Computed values

With r2SCAN, we obtain for KCoTaS3 (P21/m) a normalized first moment of the occupied S 3p projected density of states about E_F of -4.52 eV. Calculations on Ge5Te6 (C2/m) with r²SCAN+rVV10 yield a normalized first moment of the occupied Te 5p projected density of states about E_F of -2.82 eV. With r²SCAN+rVV10, we obtain for EuMn2Sb2 (P-3m1) a normalized first moment of the occupied Sb 5s projected density of states about E_F of -9.93 eV, a 5p-projected electron count per Sb site in the occupied bands of 4.2 and a normalized first moment of the occupied Sb 5p projected density of states about E_F of -3.00 eV. With r2SCAN, we obtain for Y6GaP2S3 (C2/m) a normalized first moment of the occupied P 3p projected density of states about E_F of -3.20 eV, a 3p-projected electron count per S site in the occupied bands of 4.7 and a normalized first moment of the occupied S 3p projected density of states about E_F of -4.96 eV. Calculations on Y8CAs3Te4 (R-3m) with r²SCAN+rVV10 yield a normalized first moment of the occupied As 4p projected density of states about E_F of -3.21 eV, a 5s-projected electron count per Te site in the occupied bands of 1.6, a normalized first moment of the occupied Te 5s projected density of states about E_F of -12.26 eV, a 5p-projected electron count per Te site in the occupied bands of 4.6 and a normalized first moment of the occupied Te 5p projected density of states about E_F of -3.87 eV. Calculations on La4CTe2S (P2/m) with r²SCAN+rVV10 yield a normalized first moment of the occupied Te 5s projected density of states about E_F of -11.54 eV, a 5p-projected electron count per Te site in the occupied bands of 4.4, a normalized first moment of the occupied Te 5p projected density of states about E_F of -3.23 eV, a 3p-projected electron count per S site in the occupied bands of 4.5 and a normalized first moment of the occupied S 3p projected density of states about E_F of -4.47 eV. With r2SCAN, we obtain for LaMnNiC2 (I-4m2) a normalized first moment of the occupied Ni 3d projected density of states about E_F of -3.20 eV, a 2p-projected electron count per C site in the occupied bands of 3.3 and a normalized first moment of the occupied C 2p projected density of states about E_F of -4.33 eV. Calculations on Cs2Gd2Bi2S (I4/mmm) with r²SCAN+rVV10 yield a normalized first moment of the occupied Bi 6s projected density of states about E_F of -10.04 eV, a 6p-projected electron count per Bi site in the occupied bands of 4.1, a normalized first moment of the occupied Bi 6p projected density of states about E_F of -1.42 eV, a 3p-projected electron count per S site in the occupied bands of 4.6 and a normalized first moment of the occupied S 3p projected density of states about E_F of -4.30 eV. Calculations on In4CrBr7 (C2/m) with r²SCAN+U+rVV10 yield a normalized first moment of the occupied Br 4p projected density of states about E_F of -3.34 eV. With r2SCAN, we obtain for La2Ni3PtP4 (P-4m2) a normalized first moment of the occupied Pt 5d projected density of states about E_F of -4.18 eV, a 3p-projected electron count per P site in the occupied bands of 3.6 and a normalized first moment of the occupied P 3p projected density of states about E_F of -4.44 eV. Calculations on La4GeSb2Se (P2/m) with r²SCAN+rVV10 yield a normalized first moment of the occupied Ge 4p projected density of states about E_F of -0.94 eV, a 5s-projected electron count per Sb site in the occupied bands of 1.5, a normalized first moment of the occupied Sb 5s projected density of states about E_F of -8.60 eV, a 5p-projected electron count per Sb site in the occupied bands of 3.7, a normalized first moment of the occupied Sb 5p projected density of states about E_F of -1.78 eV and a 4p-projected electron count per Se site in the occupied bands of 4.6. Calculations on Ag2HgSnTeSe3 (Cm) with r²SCAN+rVV10 yield a normalized first moment of the occupied Se 4p projected density of states about E_F of -3.09 eV. Calculations on CuSb2S4 (Fd-3m) with r2SCAN yield a normalized first moment of the occupied S 3p projected density of states about E_F of -3.37 eV. Calculations on La3Bi7 (Cmmm) with r²SCAN+rVV10 yield a normalized first moment of the occupied Bi 6p projected density of states about E_F of -2.69 eV. With r2SCAN, we obtain for LaAcNi2Sb2 (P-3m1) a normalized first moment of the occupied Sb 5p projected density of states about E_F of -3.10 eV. With r2SCAN, we obtain for GaHfS (P4/nmm) a normalized first moment of the occupied S 3p projected density of states about E_F of -4.51 eV.